Calculated properties

[r2SCAN+rVV10] Sb2TeSe2 (R-3m, no. 166), (01-18) facet, Se-terminated, with Sb beneath, from the bulk band edges: electron affinity χ = 4.31 eV
[r²SCAN] RhSrF6 (P-1, no. 2), (1-10) facet, F-terminated, with F and F beneath, from the bulk band edges: electron affinity χ = 7.60 eV
[HSE06] BaAgSF (P4/nmm), (100) surface, ending in BaAgSF over BaAgSF, from the bulk band edges: electron affinity χ = 2.16 eV
[r2SCAN+rVV10] Cs2PdBi2 (Cmcm), (010) surface, ending in Cs over Cs and 2 Bi, from the bulk band edges: electron affinity χ = 1.76 eV
[r2SCAN+rVV10] C12H8N4S4Zn (C2/c, no. 15), (010) facet, terminated by 2 S (out of C2H2S2), with 2 C (out of C2H2), 2 N (out of ZnN2), 2 S, Zn (out of ZnN2), 2 H, 2 H (out of C2H2), 2 C, 2 C, 2 N, 2 C, C2H2 (out of C2H2S2) and 2 H beneath, from the bulk band edges: electron affinity χ = 4.11 eV
[HSE06] BiRbCs2F6 (Fm-3m, no. 225), (100) facet, terminated by half a layer of Cs, with F beneath, from the bulk band edges: electron affinity χ = -0.45 eV
[HSE06] KCaBr3 (Pnma), (010) surface, ending in KBr over Br, from the bulk band edges: electron affinity χ = 1.04 eV
[HSE06] Zn2Si2SbAs3 (C2, no. 5), (100) facet, terminated by half a layer of SbAs, with ZnSi beneath, from the bulk band edges: electron affinity χ = 4.04 eV
[HSE06] Ag2GeTe3 (Cmc2_1, no. 36), (100) facet, AgTe-terminated, with GeTe beneath, from the bulk band edges: electron affinity χ = 4.46 eV
[HSE06] Ca2ZrSnO6 (R3), (11-20) surface, ending in O over O and O, from the bulk band edges: electron affinity χ = 1.48 eV
[HSE06] chalcopyrite CuBSe2, (101) facet, Cu-terminated, with Se beneath, from the bulk band edges: electron affinity χ = 2.76 eV
[HSE06] Zn3Se2S (Cc, no. 9), (010) facet, Zn2Se2-terminated, with Zn2SeS beneath, from the bulk band edges: electron affinity χ = 3.70 eV
[r²SCAN] AlLu3O6 (R-3, no. 148), (10-11) facet, terminated by half a layer of Lu, with O beneath, from the bulk band edges: electron affinity χ = 0.29 eV
[HSE06] Ta2NiMg2O8 (C2/c, no. 15), (110) facet, O-terminated, with O beneath, from the bulk band edges: electron affinity χ = 2.88 eV
[r²SCAN] BaMg2F6 (P4/mmm), (101) surface, ending in half a plane of F over F and MgF, from the bulk band edges: electron affinity χ = 0.52 eV
[r2SCAN+rVV10] WCs2S4 (Pnma, no. 62), (001) facet, Cs-terminated, with 2 S beneath, from the bulk band edges: electron affinity χ = 2.82 eV
[r2SCAN+rVV10] AlNa3K6Sb4 (P6_3/mmc, no. 194), (0001) facet, terminated by half a layer of Sb, with 3 K beneath, from the bulk band edges: electron affinity χ = 1.62 eV
[r2SCAN+rVV10] In2CdSiAs4 (I-42m, no. 121), (001) facet, terminated by half a layer of In, with 2 As beneath, from the bulk band edges: electron affinity χ = 4.15 eV
[r2SCAN+rVV10] NaCl-type SrS, (110) facet, terminated by half a layer of SrS, with SrS beneath, from the bulk band edges: electron affinity χ = 2.04 eV
[HSE06] Tl2TiF6 (P-3m1), (01-11) surface, ending in 2 F over F, from the bulk band edges: electron affinity χ = 3.56 eV
[r2SCAN+rVV10] Sr2SiTe2S2 (P2_1/m, no. 11), (10-4) facet, terminated by Sr0.5Te0.5 (out of Sr2SiTe2S2), with half a layer of Sr2SiTe2S2, Sr1.5SiTe1.5S2 (out of Sr2SiTe2S2) and Sr2SiTe2S2 beneath, from the bulk band edges: electron affinity χ = 2.11 eV
[r2SCAN+rVV10] WMo2Se2S4 (P3m1), (0001) surface, ending in S over W, S and S, from the bulk band edges: electron affinity χ = 4.62 eV
[HSE06] Co3YO6 (C2/m, no. 12), (131) facet, terminated by 3 O, with YCo3 beneath, from the bulk band edges: electron affinity χ = 2.39 eV
[r2SCAN+U] Ni2Ge3O8 (C2/m, no. 12), (001) facet, terminated by half a layer of Ge, with O beneath, from the bulk band edges: electron affinity χ = 3.74 eV
[r²SCAN] Mg7Cu2O9 (P-1, no. 2), (1-21) facet, terminated by 2 O, with Cu2Mg7O5 beneath, from the bulk band edges: electron affinity χ = 3.34 eV
[r2SCAN+U] FeMnCa2O5 (Pnma, no. 62), (001) facet, terminated by 2 O, with O beneath, from the bulk band edges: electron affinity χ = 4.14 eV
[r²SCAN] vysotskite (PdS) (P4_2/m, no. 84), (121) facet, S-terminated, with S and Pd beneath, from the bulk band edges: electron affinity χ = 5.72 eV
[HSE06] CoBaN3 (C2/m, no. 12), (001) facet, N-terminated, with N beneath, from the bulk band edges: electron affinity χ = 2.50 eV
[r2SCAN+rVV10] Si2Se3S (Cm, no. 8), (100) facet, Se-terminated, with S beneath, from the bulk band edges: electron affinity χ = 3.86 eV
[HSE06] CrCaTeO6 (P-31c, no. 163), (0001) facet, terminated by half a layer of Ca, with 3 O beneath, from the bulk band edges: electron affinity χ = 3.17 eV
[r²SCAN] CoP2 (P2_1/c, no. 14), (001) facet, P-terminated, with P and Co beneath, from the bulk band edges: electron affinity χ = 4.82 eV
[HSE06] SnGeO3 (R-3), (0001) surface, ending in Sn over 3 O, from the bulk band edges: electron affinity χ = 2.30 eV